Computed values

According to r²SCAN+rVV10, MoMnS4 (P-6m2) has a Mo quadrupolar coupling constant CQ (absolute value) of 4.19 MHz and a highest zero-field quadrupole resonance frequency of the Mo nuclei of 1.26 MHz.